Calculated properties

HSE06+D3(BJ) gives HoSCl in Pmmn (+1.5% uniaxial strain along [001], other dimensions held) a net spin moment of 1.33 μB per atom.
DFT-PBEsol predicts that KCdCrBr6 in P312 (+1% biaxial strain in the (0001) plane) has an average volume per atom of 32.2 Å3/atom.
MACE-MPA-0 (machine-learned potential) predicts that PdFe₁₅ in Pm3̄m, cubic has an aggregate compressional wave velocity VP of 6.099 km s⁻¹, a transverse elastic wave velocity in the polycrystal of 3.262 km s⁻¹ and a Debye temperature from elastic constants of 471.9 K.
PET-OMAD-S (machine-learned potential) gives Zr2ScFe2Cu in I4mm (+3.6% biaxial strain in the (110) plane) an E_strain of 27.52 meV/atom and a mean in-plane normal stress in the tension-positive convention of 7.650 GPa.
HLE17 gives SrSnS₃ in Cmcm, orthorhombic a me* of 0.18 mₑ.
DFT-r2SCAN gives SrBaZrVO6 in F-43m a net spin moment of 0.10 μB per atom.
OFR2 gives CrTa4NbB6 in P2/m a density of states N(E) averaged over approximately EF ± 0.4 eV of 0.297 states/eV per atom.
DFT-PBEsol gives TaCu₅ in Cmmm, orthorhombic (using the TaRh₅ cell parameters) a density of states N(E) averaged over approximately EF ± 0.2 eV of 0.788 states/eV per atom.
PBEsol+SOC gives CaEuFe₄Si₄ in Cmmm, orthorhombic (-3% (010) biaxial strain) a largest local spin magnetic moment μ_spin of 6.309 Bohr magnetons and a largest absolute orbital contribution to an atom's magnetic moment of 0.505 Bohr magnetons.
GW (G0W0@r2SCAN) gives Ca₃Sn₂O₇ in I4/mmm, tetragonal (using the Ca₃V₂O₇ cell parameters) a computed minimum direct energy gap of 7.300 eV.
DFT-r2SCAN predicts that BaCdSb2 in P4/nmm (on the lattice of BaZnSb2) has an average distance from each atom to its closest neighbor of 3.115 angstrom and a Cd-site bond length averaged over the 4 nearest neighbours of 2.903 angstrom.
MACE-MPA-0 (machine-learned potential) predicts that FeCoNi₁₄ in Amm2, orthorhombic has an enthalpy of formation of -0.01 eV/atom.